DFT results

According to PET-OMat-S (machine-learned potential), Au1 Li2 Mg3 (P3̄m1, trigonal) (-0.75% (101̄0) biaxial strain) has an average volume per atom of 18.1 Å³/atom.